formula	space group	system	functional	result
Ba4PtAg	C2/c	-	r²SCAN+rVV10	interlayer distance in the bulk crystal 9.13 Å; distance of closest approach between atoms of different layers 4.55 Å
In2ZrI6	R-3	-	r²SCAN+rVV10	E_hull 11 meV/atom; cohesive energy (E_coh) 3.05 eV atom⁻¹; ρ_calc 4.99 g/cm³; energy of formation including the spin-orbit interaction -0.814 eV atom⁻¹
linnaeite (cobalt(II,III) sulfide)	-	(311)-oriented surface, outermost layer S (out of 3 S), subsurface Co, 3 S and S, from the bulk band edges	r²SCAN	valence band maximum below the vacuum level 6.06 eV
Zr3NiO	Cmcm	(001)-oriented surface, outermost layer a half layer of O, subsurface Zr	r²SCAN	surface energy per unit area 1.87 J/m2